Simulation summary

formula; case; functional; remark; ¹¹⁵In nuclear quadrupole coupling constant (C_Q) [MHz]
amorphous In-Zn oxide (In:Zn = 1:3); "In atom (bonded to 5 O; 3.65 Å from the defect) at interstitial H (charge -1; as H on metal; nearest metals In at 1.8 Å, Zn at 2.5 Å, Zn at 2.6 Å, Zn at 2.7 Å and Zn at 3.2 Å)"; HSE06 on r²SCAN geometries; "such values missed their lab check, which had only other elements; a learned potential made the glass; usually not the lowest form at this charge"; -141